Computed values

Within r2SCAN+U ΔSCF, scaled to measurement, Lu2CaO4 (No. 62) is found to have an estimated energy of Ce³⁺'s lowest 4f-5d absorption of 2.87 eV.

Within DFT (r2SCAN), AlAg8 (No. 139) is found to have a bulk modulus of 106 GPa.

Within DFT (r2SCAN), a (10-16) slab of RhAlO3 (No. 194) is found to have a surface energy of 2.42 J/m2.

NbTl3S4 (No. 62) was studied in the study of doping limits (r2SCAN+rVV10, against HSE06's band edges), where its p-type doping limit above the valence-band top equals 0.54 eV.

Al6TiSc2 (No. 141) was studied in DFT (r2SCAN) (remark: the magnetic order is undecided), where its net magnetic moment equals 0.00 μB/atom.

Hf2Sc2BaN5 (No. 166) was studied in DFT (r2SCAN), where its net magnetic moment equals 0.00 μB/atom.

A (100) slab of cubic spinel Rh2LiO4 was studied in DFT (r2SCAN), where its work function equals 4.38 eV.

Within DFT (r2SCAN), Co2Mg3 (No. 127) is found to have a formation energy of 0.22 eV/atom.